DFT results

With PET-OMat-S (machine-learned potential), we obtain for NbTa<sub>3</sub>S<sub>8</sub> (space group R3m) (remark: doubtful: it includes the strain energy of another functional's geometry) a ΔE<sub>mix</sub> vs. R3m TaS<sub>2</sub> and R3m NbS<sub>2</sub> of 0.571 meV/atom.